r2SCAN+rVV10 run on α-quartz SiO2(0001) covered with geminal silanols at a density of 9.7 nm⁻², band of the Si-O stretch of OH bonded to Si (the lower in wavenumber of 2 such; one mode per cell), slab model with a cell area of 1.4 nm² (remark: not checked against measurements; less sure, as it couples to atoms that were held) finished: infrared intensity (per cell, field normal to the surface) = 430 km/mol